Simulation summary

Crystal & Space group & Functional & Transport spin polarization (negative if minority spins dominate) [%] & Minimum plasma frequency over all directions [eV] & Maximum plasma frequency over all directions [eV] & ρλ figure of merit [10⁻¹⁶ Ω m²] & Minimum ρλ over the transport axes [10⁻¹⁶ Ω m²] & ρλ along the worst axis [10⁻¹⁶ Ω m²] \\
\hline
KBa2Bi3O9 & P-3m1 & r2SCAN meta-GGA & 0.00 & 3.51 & 3.99 & 35.7 & 31.7 & 38.1 \\
monoclinic NbTe2 & C2/m & r2SCAN meta-GGA & 0.00 & 1.22 & 3.13 & 40.6 & 20.5 & 101.7 \\
CaMgAu & Pnma & r2SCAN meta-GGA & 0.00 & 4.12 & 4.77 & 16.5 & 13.7 & 20.9 \\
cubic niobium-tin & - & r2SCAN meta-GGA & -28 & 3.55 & 3.55 & 11.0 & 11.0 & 11.0 \\
zirconium disilicide & Fddd & r2SCAN meta-GGA & 0.00 & 5.29 & 5.87 & 13.1 & 11.3 & 15.2 \\
ScRh2Sn2 & Pmmn & r2SCAN meta-GGA & 0.00 & 2.59 & 4.50 & 21.7 & 16.1 & 45.8 \\
Au5ZnGa & Cmcm & r2SCAN meta-GGA & 0.00 & 6.14 & 7.05 & 12.6 & 10.7 & 13.9 \\
L21 AgAuZn2 & - & r2SCAN meta-GGA & 0.00 & 9.28 & 9.28 & 8.5 & 8.5 & 8.5 \\
Ta2CoAl8 & P4/mmm & r2SCAN meta-GGA & 0.00 & 3.75 & 5.20 & 12.3 & 10.6 & 17.9 \\
Hf3MoC4 & R-3m & r2SCAN meta-GGA & 0.00 & 2.81 & 2.85 & 28.8 & 27.3 & 32.3 \\
Zr2AlN & P63/mmc & r2SCAN meta-GGA & 0.00 & 3.77 & 4.27 & 16.1 & 15.8 & 16.6 \\
Sb2AsTe & R-3m & r2SCAN meta-GGA & 0.00 & 9.31 & 9.35 & 7.3 & 7.3 & 7.3 \\